Calculated properties

Calculations on tetragonal O₆SnTh₄ in I4/mmm, #139 with r²SCAN (remark: without spin-orbit coupling) yield a theoretical electronic band gap of 0.0 eV.
Calculations on orthorhombic SiWZr in Pnma, #62 with r²SCAN yield an enthalpy of formation of -0.7 eV per atom.
With r²SCAN, we obtain for the (11-21) surface of ErIr3B2 in P6/mmm a specific surface energy of 2.0 J/m².
Calculations on cubic Au(111) on top of hexagonal BN(0001) with r2SCAN+rVV10 with HSE06 band edges (remark: this method failed a lab check: a barrier's change between two metals on one substrate) yield a Schottky barrier height for electrons of 3.47 eV and a Schottky barrier height for holes of 2.05 eV. Measurements on Au on BN find a Schottky barrier for holes of 3.1 eV (300 K, chemically prepared surface, C-V).
Calculations on hexagonal Ti(101̄0) deposited on tetragonal ZnSb₂O₆(101) with r2SCAN+rVV10 (remark: this method failed a lab check: work of separation) yield a work of separation per unit area of 5.61 J/m².
With r²SCAN, we obtain for tetragonal As₂Ca₂Mn₂O₂Zn in I4/mmm, #139 a mass per unit volume of 4.95 g/cc, an energy above the convex hull of competing phases of 67 meV atom⁻¹ and a cohesive energy per atom of 4.17 eV per atom.
With r²SCAN, we obtain for orthorhombic AlCLuTc₂ in Cmcm, #63 a compression modulus of 164 GPa.
Calculations on orthorhombic Co₂Si(100) deposited on tetragonal ZrO₂(001) with r2SCAN+rVV10 (remark: this method failed a lab check: work of separation) yield a work of separation per unit area of 2.02 J/m².
Calculations on cubic KH(100) deposited on cubic BaO(100) with r2SCAN+rVV10 yield a work of separation per unit area of 0.634 J/m², a minimum distance across the interface d_min of 2.84 Å and a dipole potential step across the interface of -0.102 eV.
With r²SCAN, we obtain for the orthorhombic Hf₃P(112) surface in Cmcm, #63 a specific surface energy of 2.1 J/m².
Calculations on orthorhombic B₂FeMn₂ in Cmmm, #65 with r²SCAN yield a cell volume per atom of 9 Å³ per atom.
With r2SCAN+rVV10, we obtain for Pmn21 Ag3AsS4(110) on P42/nmc HfO2(101) a work of separation per unit area of 0.487 J/m², a minimum distance across the interface d_min of 2.33 Å and a dipole potential step across the interface of -0.149 eV.
With r2SCAN+rVV10 with HSE06 band edges, we obtain for cubic NaCl(110) grown on tetragonal KInTe₂(211) a valence band offset ΔE_v (positive if lower in KInTe₂) of -2.93 eV and a conduction band offset ΔE_c (positive if lower in KInTe₂) of 2.15 eV.
Calculations on cubic La₂Hf₂O₇(110) grown on tetragonal Ba₂ZrS₄(110) with r2SCAN+rVV10 with HSE06 band edges yield a valence band offset ΔE_v (positive if lower in Ba₂ZrS₄) of -1.40 eV and a conduction band offset ΔE_c (positive if lower in Ba₂ZrS₄) of 3.14 eV.
With r2SCAN+rVV10 with HSE06 band edges, we obtain for cubic Ni(100) on top of cubic MgS(100) (remark: this method failed a lab check: a barrier's change between two metals on one substrate) a Schottky barrier height for electrons of 0.645 eV and a Schottky barrier height for holes of 3.19 eV.
With r2SCAN+rVV10, we obtain for Fm-3m MgO(100) on P-3m1 SrZn2As2(10-11) a work of separation per unit area of 0.487 J/m², a minimum distance across the interface d_min of 2.24 Å and a dipole potential step across the interface of -0.814 eV.